DFT results

Crystal  Case  Theory  Remark  Result
amorphous SiO2 with 4.1 OH per nm²  band of the Si-O stretch of OH bonded to Si (mixed with the motion of the slab's own bonds; the lower in wavenumber of 2 such; one mode per cell) at the reacting site after the step O-H* + SiMe2(NMe2)2 → O-SiMe(NMe2)2* + CH4, 1.5 nm² cell  r2SCAN+rVV10  not checked against measurements; one small patch, and a learned potential made the glass; the product may have lower forms  out-of-plane IR intensity per cell 4.7 km/mol
reduced-density amorphous InGaZnO4 (ρ = 5.24 g cm⁻³)  O atom (bonded to 1 In and 2 Zn at 1.89 to 2.08 Å), pristine, quenched model 6  LAK on r2SCAN geometries  such values missed their lab check; a learned potential made the glass  ¹⁷O quadrupolar coupling constant C_Q 4.87 MHz
amorphous oxide with a metal composition of In:Ga:Zn = 1:1:2  O atom (bonded to 1 Ga and 3 Zn; 2.82 Å from the defect) at an O vacancy holding one H (charge +1; as H on metal; the missing O was bonded to 2 Ga and 1 Zn; nearest metals Ga at 1.7 Å, Ga at 1.9 Å, Zn at 2.0 Å, In at 3.2 Å and Zn at 3.4 Å)  DFT (r2SCAN)  not checked against measurements; a learned potential made the glass; without the cell's charged background, about 0.2 eV higher per unit of positive charge; with the core hole its sign may differ  O 1s binding energy shift in the initial-state approximation, relative to the O mean in the pristine film 0.31 eV; defect-induced initial-state shift in the O 1s binding energy of the same atom 0.39 eV
gaseous TiH3⁻  triplet, anion of: titanium trihydride  B2GP-PLYP-D3(BJ)//ωB97X-D3(BJ)  the singlet is spin-contaminated, so the true gap is probably about twice this  electronic energy of the singlet state with respect to the triplet state 0.33 eV